First-principles data

HSE06 predicts that NaInBr4 (P3m1, no. 156) (under uniaxial strain of -1.5% in the [11-20] direction, other dimensions fixed) has a calculated electronic band gap of 0.51 eV.
r²SCAN gives W2Ge3C5 (I-4m2) a calculated electronic band gap of 0.00 eV.